1. Ba5Ta4O14 in C2/m: r²SCAN formation energy -3.18 eV per atom
2. KIr4Si4 in P4/mmm: r²SCAN formation energy -0.53 eV per atom
3. AgInGeS4 in Pna21: r²SCAN formation energy -0.49 eV per atom
4. Mg5Mn2Fe3H20 in R3: r²SCAN formation energy -0.21 eV per atom
5. Ta3Mn3N in I41md: r²SCAN formation energy -0.51 eV per atom
6. KB3CN2 in Amm2: r²SCAN formation energy -0.92 eV per atom
7. Li6MgTe4 in Cmcm: r2SCAN+rVV10 formation energy -1.13 eV per atom
8. Na11AgBiNb3O16 in Cm: r2SCANh formation energy -2.10 eV per atom
9. Cu2Ti5O11 in P-1: r2SCAN+U formation energy -2.78 eV per atom
10. Ti2Si2AsTe in P4/nmm: r²SCAN formation energy -0.65 eV per atom
11. Zn2Ni(BF4)2F6 in R-3: r2SCAN+rVV10 formation energy -2.58 eV per atom
12. CsYSc3Ru3Sn in I-4m2: r²SCAN formation energy -0.44 eV per atom
13. rock-salt MgS: r2SCAN+rVV10 formation energy -1.70 eV per atom [experiment: formation enthalpy -348 kJ/mol, or -1.8 eV/atom (niningerite, 298.15 K)]
14. Li2Sc2W3TeO16 in P2: r²SCAN formation energy -2.48 eV per atom
15. Ba4La4Cu4Ti4O23 in P4/mmm: r2SCAN+U formation energy -2.93 eV per atom
16. KNb4O4N in P4/mmm: r²SCAN formation energy -1.96 eV per atom
17. Ta22TlGa5SnC16 in R3m: r²SCAN formation energy -0.60 eV per atom
18. Ti3VPt4Si4 in P-43m: r²SCAN formation energy -0.93 eV per atom
19. Zr3SnO8 in Ia-3: PBEsol formation energy -2.99 eV per atom
20. MnSiO3 clinopyroxene: r2SCAN+U formation energy -2.71 eV per atom [experiment: MnSiO3 (P-1): formation enthalpy -315.7 kcal/mol (298 K, crystalline)]
21. ZrCo2Si2 in P4/nmm: r²SCAN formation energy -0.69 eV per atom
22. Ni20GaGe2B6N in I4mm, NSP calculation: r²SCAN formation energy -0.21 eV per atom
23. Sr3Ag2As3 in Cmcm: r²SCAN formation energy -0.96 eV per atom
24. ScTi2N3 in C2/m: r²SCAN formation energy -2.02 eV per atom
25. Ruddlesden–Popper Sr3Ti2O7 in I4/mmm: HSE06 formation energy -3.21 eV per atom
26. Cs2AgTaTeS3 in Cc: r2SCAN+rVV10 formation energy -1.14 eV per atom
27. PbSe2O5 in C2/c: r2SCAN+rVV10 formation energy -0.98 eV per atom
28. CrCl2F in Immm: r2SCAN+U+rVV10 formation energy -1.95 eV per atom
29. Ni2AlSi2 in P-3m1: r²SCAN formation energy -0.42 eV per atom
30. K12BaY13SbS25 in P1: r²SCAN formation energy -2.16 eV per atom
31. NaBaHfTaO6 in F-43m: HSE06 formation energy -3.09 eV per atom
32. Cu2HgAl2Te5 in C2221: r2SCAN+rVV10 formation energy -0.34 eV per atom